DFT results

Compound  System  Theory  Remark  Static dielectric constant perpendicular to c at fixed strain  Clamped static relative permittivity along the c axis
wurtzite GaN doped with 25% Gd on the cation sites  stress-free, one quasi-random Ga36Gd12N48 cell  r2SCAN+rVV10  not checked against measurements  11.45  13.76